DD-PBE0 on HSE06 geometries gives a vacancy of Al in theta-Al2O3 [C2/m] (charge +2, spin 3/2, on the Al site with 4 O at a mean 1.77 Å, about C1 symmetry, nucleus: O with 3 Al at 1.79 to 1.93 Å, 4.73 Å from the atom with the most spin) (remark: a lower, rearranged state exists; the state is in doubt; the ground state is unsure) an isotropic ¹⁷O hyperfine coupling a of -16.9 MHz, an axial ¹⁷O hyperfine coupling b (A∥ = a + 2b) of -25.4 MHz, a quadrupole coupling eQVzz/h of ¹⁷O of -6.55 MHz and a net spin on the atom (in its Voronoi cell) of 0.458 electrons.
DD-RSH-CAM predicts that the Fe_i defect in cubic gallium arsenide (remark: a lower state may be missing; this method missed its lab check on levels) has a zero phonon line (hole capture at charge +1) of 0.80 eV, a relaxation energy (hole capture at charge +1) of 0.33 eV, an emission peak if radiative (hole capture at charge +1) of 0.47 eV and an emission width at 300 K (hole capture at charge +1) of 0.32 eV.
HSE06 + Boltzmann transport with a constant mean free path predicts that ScAu2 [I4/mmm] (r2SCAN structure) (remark: not checked against measurements) has a transverse orbital magnetoresistance Δρ/ρ (averaged over three axes, with field times mean free path at 100 T nm) of 0.45 %, a transverse orbital magnetoresistance Δρ/ρ (averaged over three axes, with field times mean free path at 1000 T nm) of 18 %, a longitudinal orbital magnetoresistance Δρ/ρ (averaged over three axes, with field times mean free path at 100 T nm) of 0.25 % and a longitudinal orbital magnetoresistance Δρ/ρ (averaged over three axes, with field times mean free path at 1000 T nm) of 9.5 %.
HSE06 ΔSCF on r2SCAN+rVV10 geometries gives a Mo atom (in ClMoO2; bonded to 2 O and Cl, and to O of the surface) of reacted MoO2Cl2 (split into ClMoO2 (on Ga and O) and Cl (on Zn)) on bare non-crystalline InGaZnO4 (areal coverage of 0.86 per square nanometer) (remark: its lab check passed, but had no case like this; one small patch, and a learned potential made the glass; its calibration, in a metal, may not carry over; other products may be lower; less sure, as electrons probably drifted into a level that the hole pulls down; functionals disagree widely; less sure for a transition metal in a compound) a core-level Mo 3d5/2 binding energy (from the vacuum level of the adsorbate-free surface, calibrated to one measured line) of 239.74 eV.
rev-vdW-DF2//r2SCAN+rVV10 predicts that the etch step (*O)3Si(CH3) + HF(g) + NH3(g) → (*O)2SiF(CH3) + *OH + NH3(g) (HF breaking the Si-O back bond, with NH3 as the proton's relay) on a-SiO2 with Si-CH3 species at an areal density of 4.1 nm⁻² (at the Si atom initially coordinated to three O at 1.61, 1.64 and 1.66 Å and one C at 1.84 Å, breaking the 1.66 Å bond, 1.45 nm² supercell) (remark: r2SCAN+rVV10 missed its lab check on barriers; may include the release of crowding strain; one patch of a glass that a learned potential made; one site of one small amorphous model) has an activation barrier (from the adsorbed state) of 0.34 eV, a transition-state energy (relative to the separated reactants) of -0.86 eV and a reverse barrier (from the adsorbed products) of 1.48 eV.
B2GP-PLYP-D3(BJ)//ωB97X-D3(BJ) predicts that the gas-phase dissociative ionization e⁻ + ZrCl2Br → ZrCl2⁺ + Br + 2 e⁻ (remark: not checked against measurements) has a thermochemical threshold energy at 0 K of 11.89 eV.
HSE06 on r2SCAN geometries gives a Zn atom (neighbours O at 1.98, 2.00, 2.03 and 2.10 Å; nearest metal Ga at 3.19 Å; 2.49 Å from the defect) at interstitial H (charge 0; as H on metal; nearest metals Zn at 1.7 Å, In at 2.3 Å, Zn at 2.5 Å, Ga at 2.6 Å and Ga at 3.2 Å) in amorphous indium gallium zinc oxide with an atomic ratio of In:Ga:Zn = 1:3:6 (remark: a learned potential made the glass; the structure isn't a minimum in HSE06; the isotropic part lacks core polarization; this form is never the stable one in HSE06) an isotropic ⁶⁷Zn hyperfine coupling of -7.4 MHz, a principal ⁶⁷Zn hyperfine value (smallest in size) of -6.9 MHz, a principal ⁶⁷Zn hyperfine value (middle in size) of -7.6 MHz and a principal ⁶⁷Zn hyperfine value (largest in size) of -7.8 MHz.
RPBE//r2SCAN+rVV10 gives HfI4 adsorbed on clean Mo(110) (A = 1.12 nm² per cell) (remark: not checked against measurements) a molecular adsorption energy (negative if bound) of -2.91 eV.
r2SCAN+rVV10//rev-vdW-DF2 gives an overlayer of Cl atoms on C49-TiSi2(021) (Si termination, a < c < b) (in-plane cell area 1.36 nm²) (remark: not checked against measurements; the surface itself rearranges; at best metastable in rev-vdW-DF2; lies above a mixture of thinner and denser layers in rev-vdW-DF2; may be far too high, as forms that rebuild the surface were set aside) a mean formation energy per adsorbate (11.8 per nm², against Cl2(g)) of -1.90 eV.
r2SCAN gives the Σ3 (112)[1-10] symmetric tilt grain boundary in CsCl-type NiAl (remark: not checked against measurements) a work of separation of 3.90 J/m².
r2SCAN+rVV10 predicts that the reaction O-H* + (O)2Ti(OiPr)2* → (O)3Ti(OiPr)* + iPrOH (later ligand exchange; following O-H* + Ti(OiPr)4 → O-Ti(OiPr)3* + iPrOH and then O-H* + O-Ti(OiPr)3* → (O)2Ti(OiPr)2* + iPrOH; the grafted Ti is bonded to two O of the surface) on hydroxylated anatase TiO2(001) with 4.7 terminal OH/nm² (A = 1.28 nm² per surface cell) (remark: not checked against measurements; may be largely strain) has a reaction energy (to the separated products) of 1.06 eV, a reaction energy (to the adsorbed products, before desorption) of 0.28 eV and a desorption energy of the gaseous product of 0.78 eV.
r2SCAN+rVV10 predicts that CHF3 adsorbate on a clean bixbyite In2O3(111) slab (molecularly adsorbed at 0.56 per nm²) has a deformation energy of the surface of 0.02 eV, a deformation energy of the adsorbate of 0.04 eV, an interaction energy of the deformed adsorbate and surface of -0.69 eV, a nonlocal dispersion term of the adsorption energy of -0.21 eV, a zero-point energy change on adsorption of 0.02 eV and a highest harmonic wavenumber of the adsorbate of 3091 cm-1.
rev-vdW-DF2//r2SCAN+rVV10 predicts that the reaction O-H* + Ru(tmm)(CO)3 → O-Ru(CO)3(tmm·H)* (Ru(tmm)(CO)3 = tricarbonyl(trimethylenemethane)ruthenium) at a full inhibitor layer of trimethoxy(propyl)silane (bound by Si(nPr)(OMe)3 + H* → SiC5H13O2* + CH4O; 2.5 per nm²), less one molecule per cell, on a-HfO2 slab with 6.7 surface OH per nm² (A = 1.19 nm² per cell) (remark: not checked against measurements; one patch of a glass that a learned potential made) has a transition-state energy (relative to the separated reactants) of 0.94 eV, an activation barrier (from the adsorbed state) of 1.55 eV and a shift of the transition-state energy by the inhibitor (inhibited less uninhibited surface, each at its best site) of 0.41 eV.
optB88-vdW//rev-vdW-DF2 predicts that the reaction Ru(CH2CHCH2)2(cod)(g) + 7 N2H4(g) → Ru(s) + 14 HCN(g) + 18 H2(g) (cod: 1,5-cyclooctadiene) (remark: this method missed its lab check, putting depositions too far uphill) has an electronic reaction energy of 15.68 eV, a reaction free energy with each gas at 1 bar (200 °C) of -5.51 eV, a reaction free energy with each gas at 1 bar (300 °C) of -8.92 eV and a reaction free energy with each gas at 1 bar (400 °C) of -12.38 eV.
rev-vdW-DF2 gives Se on W's site in free-standing monolayer WSe2 (2H) under 2% biaxial tension (remark: not checked against measurements) a formation energy when neutral (from solid Se and bcc W) of 4.08 eV, a formation energy when neutral (W-rich) of 4.80 eV and a formation energy when neutral (Se-rich) of 2.63 eV.
rev-vdW-DF2 gives the splitting of surface-bound SiHF3 into surface-bound SiHF2 and one fluorine adatom on the nickel/silicon-terminated (010) face of NiSi (b the shortest axis, c the longest) (remark: the saddle has no imaginary mode on a rigid slab) a Si-F distance in the transition state (breaking bond) of 1.99 Å, a net Bader charge on the adsorbate in the transition state of -0.61 e and a zero-point correction to the forward barrier of -0.03 eV.
r2SCAN gives an O atom (bonded to 3 Ga; 3.52 Å from the defect) at an O vacancy (charge +2; the missing O was bonded to 3 Ga; nearest metals Ga at 2.3 Å, Ga at 2.4 Å, Ga at 2.7 Å, Ga at 3.0 Å and Ga at 3.3 Å) in amorphous Ga2O3 (remark: such values missed their lab check; a learned potential made the glass) a quadrupole coupling C_Q of ¹⁷O of 4.83 MHz and a field-gradient asymmetry η of 0.36.
scalar-relativistic r2SCAN predicts that an isolated pair of neutral Ne and Te atoms (lowest electronic state found, positive if the Te end is positive) has a dipole moment (0.2 Å apart) of 1.60 D, a dipole moment (0.25 Å apart) of 3.27 D, a dipole moment (0.3 Å apart) of 1.18 D, a dipole moment (0.35 Å apart) of 1.94 D, a dipole moment (0.4 Å apart) of 1.65 D and a dipole moment (0.45 Å apart) of 2.09 D.
r2SCAN predicts that the W_Al defect in Al3Nb (niobium trialuminide) [I4/mmm] (Al 2b site, D0_22 structure) (remark: not checked against measurements; it's magnetic in only some functionals) has a formation energy relative to that of W's most stable site (extreme Al-rich limit, where a native defect costs no energy) of 4.36 eV, a formation energy relative to that of W's most stable site (extreme Nb-rich limit, where a native defect costs no energy) of 0.00 eV and a formation energy relative to that of W's most stable site (chemical potentials midway between their two extremes) of 2.17 eV.
PBE0-D3(BJ) on r2SCAN+rVV10 geometries predicts that the reaction Si-CH3 + HF → Si-F + CH4 of one molecule with one Si-CH3 bond in porous methylated silica glass (SiCOH) containing two CH3 groups per three Si (modeled by Si27C18O45H54) (at one 1.84 Å bond picked for a low transition state, with the attacked Si bonded to O at 1.62, O at 1.62, O at 1.63 and C at 1.84 Å, and the leaving C to H at 1.09, H at 1.10, H at 1.10 and Si at 1.84 Å at angles of 110°, 111° and 111° to the bond) (remark: the glass is a bond-switching model) has a theoretical gap of the cell at Γ (before the molecule comes) of 7.82 eV, a theoretical gap of the cell at Γ (with the molecule beside it, before it reacts) of 7.85 eV, a theoretical gap of the cell at Γ (at the transition state) of 7.77 eV and a theoretical gap of the cell at Γ (in the product) of 7.92 eV.
HSE06 gives O-vacancy defect near the interface between SiO2 and GaN(1-100) (0.7 Å into the amorphous SiO2 from interface 2, at a site bonded to 1 Ga + 1 Si, Fermi level at the VBM of GaN, against O2 molecules) (remark: one site in one model; not checked against measurements) a formation energy (charge 0) of 4.19 eV.
PBEsol on HSE06 geometries predicts that the C_i defect in diamond (carbon) (charge -1, spin 1/2, about C2v symmetry, nucleus: C with 4 C at 1.41 to 1.58 Å, 1.41 Å from the atom with the most spin, mean of 2 alike) has an isotropic ¹³C hyperfine coupling a of -6.05 MHz, an axial ¹³C hyperfine coupling b (A∥ = a + 2b) of -1.35 MHz and a net spin on the atom (in its Voronoi cell) of 0.012 electrons.
r2SCAN gives V_Ti-V_Si divacancy in Ti5Si3 (pentatitanium trisilicide) [P6_3/mcm] (remark: not checked against measurements; uses lower magnetic states in which it wasn't relaxed) a migration volume (in the basal plane) of -0.8 Å³, a Vineyard attempt frequency (in the basal plane) of 16 THz and a magnitude of the saddle's imaginary frequency (in the basal plane) of 4.4 THz.
B3LYP-D4/C-PCM gives the third transition state in the aqueous cleavage of the Si-O bond of Si(OH)3-OCH3 (a cluster model of deposited SiO2) by HF (3 further explicit waters, etchant at 1 mol/L, associative path; at this point: Si-O breaks) a Si-O distance (bond to the leaving group) of 2.198 Å and a magnitude of the imaginary frequency of 120 cm-1.
DD-r2SCAN + one-dimensional multiphonon theory with HSE06 coupling predicts that the N_i defect in 4H-silicon carbide [P6_3mc] (spin magnetic moments of 1 and 0 μB in charge states 0 and -1, respectively, metastable in charge state 0) (remark: the carrier changes its orbital on the way; the carrier moves to other atoms on the way, and a lower barrier may exist; other routes probably dominate; depends on where the coupling is taken; such values missed their lab check badly, and real capture can be far faster) has a direct multiphonon capture cross-section at 300 K (hole capture at charge -1) of 2.9e-18 cm².
vdW-DF2 gives HF on clean Ta-terminated θ-TaN(0001) (coverage 1.12 per nm², reacted: split into F (on Ta) and H (on Ta), 1 F-H bond opened) (remark: the same calculation in r2SCAN+rVV10 missed its lab check; the surface is metastable, as it has a lower form) a reactive adsorption energy from the gas (negative if exothermic) of -3.34 eV.
LAK on r2SCAN geometries gives an O atom (bonded to 3 In; 2.81 Å from the defect) at an O vacancy holding two H (charge 0; as two H on metals; the missing O was bonded to 1 In, 2 Ga and 1 Zn; nearest metals Ga at 1.8 Å, Ga at 2.1 Å, In at 2.1 Å, Zn at 2.6 Å and Zn at 3.6 Å) in amorphous indium gallium zinc oxide with an atomic ratio of In:Ga:Zn = 1:2:1 (remark: such values missed their lab check; a learned potential made the glass) a quadrupole coupling C_Q of ¹⁷O of 5.45 MHz.
rev-vdW-DF2 predicts that the reaction Al(Me-amd)(CH3)2* → Al(Me-amd)(CH3)* + CH3* on Rh(111) (Me-amd: N,N'-dimethylacetamidinate) (remark: this method puts whole depositions too far uphill) has a reaction energy (each species adsorbed separately) of -0.47 eV.
r2SCAN+rVV10 predicts that GaN (wurtzite), In content 16.7% of cation sites ((0001) growth plane, +1% biaxial strain, disorder represented by a single quasi-random Ga40In8N48 supercell) (remark: not checked against measurements) has a static permittivity perpendicular to c (at fixed strain) of 10.42 and a static permittivity along c (at fixed strain) of 11.36.
ωB97M-V/C-PCM//B3LYP-D4 predicts that the aqueous cleavage of the Si-N bond of Si(OSi(OH)3)(OH)2-NHSiH3 (a cluster model of nitride with silica on it) by H3PO4 (3 additional explicit H₂O, etchant at 1 mol L⁻¹, associative reaction path) (remark: this method missed its lab check) has a Gibbs energy of the reactant complex relative to the separated reactants (25 °C) of 13.6 kJ/mol, a Gibbs energy of the first transition state relative to the separated reactants (Si-O forms, 25 °C) of 27.8 kJ/mol, a Gibbs energy of the intermediate relative to the separated reactants (adduct, 25 °C) of -6.6 kJ/mol, a Gibbs energy of the second transition state relative to the separated reactants (Si-N breaks, 25 °C) of 1.4 kJ/mol and a Gibbs energy of the product complex relative to the separated reactants (25 °C) of -43.8 kJ/mol.
PBEsol ΔSCF on r2SCAN+rVV10 geometries predicts that a C atom (in CO2; bonded to 2 O, and to Si of the surface) of reacted CO2 (inserted into a surface Si-Si bond) on silicon (100) surface in the 2×1 reconstruction with one hydrogen atom bonded to each dimer atom (areal coverage of 0.85 per square nanometer) (remark: other products may be lower; less sure, as electrons probably drifted into a level that the hole pulls down) has a core-level C 1s binding energy (from the vacuum level of the adsorbate-free surface, calibrated to one measured line) of 292.03 eV.
transition-state theory on r2SCAN+rVV10 gives the etch step (*Si)Si(OH)3 + H2O(g) → *SiH + Si(OH)4(g) (H2O breaking the last Si-Si back bond; once the site has reacted with 2 H2O) on (100)-oriented Si0.5Ge0.5 with a 2×1 surface whose dimer atoms each carry one H (Si–O = 1.63/1.64/1.65 Å and Si–Si = 2.36 Å at the reacting Si before scission of its 2.36 Å bond, 1.22 nm² supercell) (remark: this method missed its lab check on barriers; one random arrangement of the alloy) a log10 of the rate of crossing the barrier in s⁻¹ (from the gas at 1 Torr, per free site, 25 °C) of -16.4, a log10 of the rate of crossing the barrier in s⁻¹ (from the gas at 1 Torr, per free site, 250 °C) of -8.7, a log10 of the rate of crossing the barrier in s⁻¹ (from the gas at 1 Torr, per free site, 600 °C) of -4.6, a log10 of the rate constant of crossing the barrier in s⁻¹ (from the adsorbed state, 25 °C) of -13.3, a log10 of the rate constant of crossing the barrier in s⁻¹ (from the adsorbed state, 250 °C) of -2.7 and a log10 of the rate constant of crossing the barrier in s⁻¹ (from the adsorbed state, 600 °C) of 2.9.